Simulation summary

With DD-r²SCANH, we obtain for lithium fluoride (Fm3̄m) a calculated electronic band gap of 15.87 eV. Experimentally, it has a band gap of 14.2 eV (single crystal, direct).
With HSE06 hybrid DFT, we obtain for CaAl₂SiO₆ (C2) a calculated electronic band gap of 6.53 eV.
Calculations on SrCa3Pb2 (I-42d) with HSE06 hybrid DFT yield a calculated electronic band gap of 1.01 eV.
Calculations on sodium ruthenium hydride (Na₃RuH₇) (Imm2) with r2SCAN meta-GGA yield a calculated electronic band gap of 3.02 eV.
Calculations on bismuth niobate (Cmc2₁) with HSE06 hybrid DFT yield a calculated electronic band gap of 3.55 eV. As measured, BiNbO4 (phase not stated) has a band gap of 2.6 eV.
Calculations on cesium lithium vanadium sulfide (Cs₂LiVS₄) (Fddd) with DFT (PBE) yield a calculated electronic band gap of 1.62 eV.
Calculations on cesium potassium lead fluoride (Cs₂KPbF₆) (Fm3̄m) with r2SCAN meta-GGA yield a calculated electronic band gap of 0.54 eV.
With r²SCAN+D4, we obtain for Ag₃PS₃ (R3m) a calculated electronic band gap of 1.62 eV.
Calculations on CaZnNH (P3m1) with HSE06 hybrid DFT yield a calculated electronic band gap of 2.86 eV.
With HSEsol, we obtain for potassium tin phosphide (KSnP) (P3m1) a calculated electronic band gap of 1.50 eV.
Calculations on IrBS₃ (C2/m) with r2SCAN meta-GGA yield a calculated electronic band gap of 0.00 eV.
With HSE06 hybrid DFT, we obtain for barium tantalum niobium oxide (BaTaNbO₆) (P6̄c2) a calculated electronic band gap of 5.29 eV.